Computed values

Q: What does DFT (r2SCAN) give for Nb₃SiC (No. 63)?
A: The real dielectric function ε1(633 nm) is 2.0 and the imaginary part of the dielectric function at 633 nm is 24.

Task: estimate the DFT (r2SCAN) result for Co₅Pd (No. 65).
Answer: real dielectric function ε1(633 nm) -11 and imaginary part of the dielectric function at 633 nm 23

Q: What does DFT (r2SCAN) give for Hf₂Ru₅SiB₂ (No. 127)?
A: The real dielectric function ε1(633 nm) is 13 and the imaginary part of the dielectric function at 633 nm is 18.

Task: estimate the DFT (r2SCAN) result for CuAl4 (I4/m).
Answer: real dielectric function ε1(633 nm) -22 and imaginary part of the dielectric function at 633 nm 24

Q: What does DFT (r2SCAN) give for Gd2CBr (P63/mmc)?
A: The real dielectric function ε1(633 nm) is 4.9 and the imaginary part of the dielectric function at 633 nm is 4.2.

Q: What does DFT (r2SCAN) give for TaVW₂ (No. 216)?
A: The real dielectric function ε1(633 nm) is 2.9 and the imaginary part of the dielectric function at 633 nm is 21.

Task: estimate the DFT (r2SCAN) result for Sr₂PdGa₇ (No. 115).
Answer: real dielectric function ε1(633 nm) 1.4 and imaginary part of the dielectric function at 633 nm 26

Q: What does DFT (r2SCAN) give for Y2Ir3PtAl4 (P-4m2)?
A: The real dielectric function ε1(633 nm) is 0.19 and the imaginary part of the dielectric function at 633 nm is 18.

Q: What does DFT (r2SCAN) give for Ti₂AlSi₂ (No. 127)?
A: The real dielectric function ε1(633 nm) is 13 and the imaginary part of the dielectric function at 633 nm is 25.

Q: What does DFT (r2SCAN) give for La₃Cu₂Zn (No. 123)?
A: The real dielectric function ε1(633 nm) is -2.9 and the imaginary part of the dielectric function at 633 nm is 18.

Task: estimate the DFT (r2SCAN) result for NbW (No. 227).
Answer: real dielectric function ε1(633 nm) -2.6 and imaginary part of the dielectric function at 633 nm 23

Task: estimate the DFT (r2SCAN) result for VRh₂Ir (No. 40).
Answer: real dielectric function ε1(633 nm) 7.4 and imaginary part of the dielectric function at 633 nm 64

Q: What does DFT (r2SCAN) give for La₂YNi₂B₂N₃ (No. 139)?
A: The real dielectric function ε1(633 nm) is 5.7 and the imaginary part of the dielectric function at 633 nm is 6.4.

Q: What does DFT (r2SCAN) give for MgAu5Zn6 (Immm)?
A: The real dielectric function ε1(633 nm) is -19 and the imaginary part of the dielectric function at 633 nm is 17.

Q: What does DFT (r2SCAN) give for Ni₇GaSb₂As₂ (No. 139)?
A: The real dielectric function ε1(633 nm) is -8.6 and the imaginary part of the dielectric function at 633 nm is 20.

Task: estimate the DFT (r2SCAN) result for NbV5Rh2 (P-4m2).
Answer: real dielectric function ε1(633 nm) -13 and imaginary part of the dielectric function at 633 nm 43